Calculated properties

Task: estimate the HISS result for an O-site vacancy adjacent to Lu at the Hf position in monoclinic HfO₂ (O site with Hf coordination number 3 and average bond distance 2.08 Å, supercell moment 0 μB for charge -1, 1 μB for charge -2) (remark: the pair isn't bound at some charges; the host also self-traps holes; such values missed their lab check).
Answer: 0 K emission peak width (FWHM) for capture of a VBM hole by the -2 charge state 0.50 eV